formula & case & method & remark & transition level above valence band of amorphous InGaZnO4 (+1/-1) [eV] \\
\hline
interstitial H near the amorphous-SiO$_{2}$-on-amorphous-InGaZnO$_{4}$ interface (model 2) & 0.2 Å into the amorphous InGaZnO4 from interface 1, bonded to 1 O at charge +1, bonded to 1 In + 1 Zn at charge -1 & HISS & one site in one model; one charge is only metastable; the glass itself may hold the carrier; includes a wider rearrangement of the stack; the same calculation in HSE06 missed its lab check & 3.87 \\